[HISS] MgCN2 [I-42d], (110) surface, 12.6 Å thin film (remark: doubtful: the cells may differ in a second way, such as a distortion that only some of them made, so their differences needn't come from the stated change): ionization energy = 7.67 eV
[PBEsol] TiRuRhZn [P4mm], neutral zinc-on-ruthenium antisite defect, 32-atom simulation cell: density of states within about 0.4 eV of the Fermi level = 0.439 states/eV per atom